DFT results

NbVN₂ (P6̄m2); PBEsol; average DOS within approximately ±0.2 eV of the Fermi level 0.156 states/eV per atom; Fermi-surface average of vF 2.428 10⁵ m/s; isotropically averaged Drude plasma energy 1.610 eV; ωp (basal plane) 1.741 eV; Drude ħω_p (c-axis component) 1.309 eV; directionally averaged resistivity–mean free path product 51.14 10⁻¹⁶ Ω m²
LaCu₂ (P6/mmm), at a pressure of 7.5 GPa; r2SCAN; average DOS within approximately ±0.2 eV of the Fermi level 0.563 states/eV per atom; Fermi-surface average of vF 5.716 10⁵ m/s; isotropically averaged Drude plasma energy 5.517 eV; ωp (basal plane) 5.890 eV; Drude ħω_p (c-axis component) 4.684 eV; directionally averaged resistivity–mean free path product 10.64 10⁻¹⁶ Ω m²